DFT results

r²SCAN predicts that tetragonal Rh2ZnMg [P4/mmm] has an average DOS within approximately ±0.2 eV of the Fermi level of 0.573 states/eV per atom, a Fermi-surface average of v_F of 5.570 10⁵ m/s, a ħω_p (directional average) of 6.734 eV, an unscreened plasma energy in the basal plane of 6.978 eV, a c-axis unscreened plasma energy of 6.215 eV and a ρ_0λ averaged over transport directions of 8.004 10⁻¹⁶ Ω m². AM05+SOC gives tetragonal PtRuCuAl [P4_2/mmc] an average DOS within approximately ±0.2 eV of the Fermi level of 1.002 states/eV per atom, a maximum site-projected spin moment of 0.168 μ_B and a largest single-atom μ_orb (magnitude) of 0.022 μ_B. HSE gives rock-salt GaP [Fm-3m] an average DOS within approximately ±0.2 eV of the Fermi level of 0.433 states/eV per atom and a Fermi-surface average of v_F of 9.571 10⁵ m/s. MS1 gives trigonal Ta2MoSe4Te2 [P3m1] an average DOS within approximately ±0.2 eV of the Fermi level of 0.695 states/eV per atom. AM05 gives cubic RhCuAs [F-43m] an average DOS within approximately ±0.2 eV of the Fermi level of 0.637 states/eV per atom, a Fermi-surface average of v_F of 6.088 10⁵ m/s, a G_H of 28.76 GPa, a Hill-averaged Young's modulus of 81.52 GPa, a c11 of 184.6 GPa and a c12 of 154.0 GPa. r²SCAN predicts that cubic Sc6In2O [Fm-3m] has an average DOS within approximately ±0.2 eV of the Fermi level of 1.097 states/eV per atom. PBEsol+SOC gives B2 PdCu [Pm-3m] an average DOS within approximately ±0.2 eV of the Fermi level of 0.989 states/eV per atom and a Fermi-surface average of v_F of 2.953 10⁵ m/s. GGA-PBEsol predicts that orthorhombic Mg2Pd2Al [Immm] (under uniaxial strain of +1% in the [001] direction) has an average DOS within approximately ±0.2 eV of the Fermi level of 0.378 states/eV per atom, a strain-induced change in total energy of 0.400 meV atom⁻¹ and a uniaxial stress (tension positive) of 0.825 GPa.